Simulation summary

| crystal | space group | case | functional | remark | result |
|---|---|---|---|---|---|
| AlInP2 | P-4m2, No. 115 | point defect Na_Al | r2SCAN meta-GGA | this charge state isn't settled | Bader charge on Na for defect charge state q = +4 0.80 e; Bader charge on Na for defect charge state q = -2 0.79 e |
| Al8SbAs7 | F-43m, No. 216 | point defect Na_Al, an ordered alloy, on the 16e site with 4 As neighbours at a mean 2.48 Å | r2SCAN meta-GGA | - | Bader charge on Na for defect charge state q = -2 0.79 e |